Simulation summary

| compound | symmetry | theory | result |
|---|---|---|---|
| Hf2SnN | R3m, No. 160 | r²SCAN | ε2^inter(0.5 eV) 33; ε2^inter(0.75 eV) 44; ε2^inter(1 eV) 33; ε2^inter(1.25 eV) 26; ε2^inter(1.5 eV) 20; ε2^inter(2 eV) 18 |
| Ca2YMg3 | P4/mmm | r²SCAN | ε2^inter(3 eV) 8.9; ε2^inter(5 eV) 3.1 |
| Ag2AlTeSe4 | P1 | r2SCAN+rVV10 | ε2^inter(3 eV) 10; ε2^inter(5 eV) 6.2 |
| Mg3HfCu8 | P3m1, No. 156 | r²SCAN | ε2^inter(3 eV) 8.6; ε2^inter(5 eV) 6.2 |
| YTaPd6 | P4/mmm, No. 123 | r²SCAN | ε2^inter(0.5 eV) 18; ε2^inter(0.75 eV) 20; ε2^inter(1 eV) 18; ε2^inter(1.25 eV) 18; ε2^inter(1.5 eV) 21; ε2^inter(2 eV) 38 |
| Ca3AuGa2 | Cmmm, No. 65 | r²SCAN | ε2^inter(3 eV) 6.4; ε2^inter(5 eV) 4.2 |
| NiPtGa | P63/mmc, No. 194 | r²SCAN | ε2^inter(0.5 eV) 40; ε2^inter(0.75 eV) 32; ε2^inter(1 eV) 33; ε2^inter(1.25 eV) 31; ε2^inter(1.5 eV) 24; ε2^inter(2 eV) 22 |
| YPd6Zn | P4/mmm, No. 123 | r²SCAN | ε2^inter(0.5 eV) 50; ε2^inter(0.75 eV) 50; ε2^inter(1 eV) 34; ε2^inter(1.25 eV) 21; ε2^inter(1.5 eV) 19; ε2^inter(2 eV) 17 |
| Ca2Ir2Ga3 | C2/m | r²SCAN | ε2^inter(0.5 eV) 61; ε2^inter(0.75 eV) 36; ε2^inter(1 eV) 27; ε2^inter(1.25 eV) 27; ε2^inter(1.5 eV) 21; ε2^inter(2 eV) 14 |
| CaAu4Al3 | P4/mmm, No. 123 | r²SCAN | ε2^inter(0.5 eV) 76; ε2^inter(0.75 eV) 71; ε2^inter(1 eV) 56; ε2^inter(1.25 eV) 35; ε2^inter(1.5 eV) 28; ε2^inter(2 eV) 16 |
| PdSc6Se3S2 | C2/m, No. 12 | r²SCAN | ε2^inter(3 eV) 3.7; ε2^inter(5 eV) 8.5 |
| Y2Cu3In | Fmmm, No. 69 | r²SCAN | ε2^inter(0.5 eV) 82; ε2^inter(0.75 eV) 54; ε2^inter(1 eV) 30; ε2^inter(1.25 eV) 18; ε2^inter(1.5 eV) 15; ε2^inter(2 eV) 8.3 |
| SrAg6In4 | P-6, No. 174 | r²SCAN | ε2^inter(3 eV) 8.2; ε2^inter(5 eV) 3.5 |
| BaLaMn2O5 | P4/mmm, No. 123 | r2SCAN+U | ε2^inter(0.5 eV) 0.00; ε2^inter(0.75 eV) 0.00; ε2^inter(1 eV) 0.02; ε2^inter(1.25 eV) 0.27; ε2^inter(1.5 eV) 0.18; ε2^inter(2 eV) 0.15 |
| ScZrTe4 | P2/m, No. 10 | r2SCAN+rVV10 | ε2^inter(0.5 eV) 21; ε2^inter(0.75 eV) 9.2; ε2^inter(1 eV) 5.2; ε2^inter(1.25 eV) 7.8; ε2^inter(1.5 eV) 12; ε2^inter(2 eV) 13 |
| ScAuZn2 | F-43m | r²SCAN | ε2^inter(0.5 eV) 7.8; ε2^inter(0.75 eV) 19; ε2^inter(1 eV) 38; ε2^inter(1.25 eV) 36; ε2^inter(1.5 eV) 29; ε2^inter(2 eV) 11 |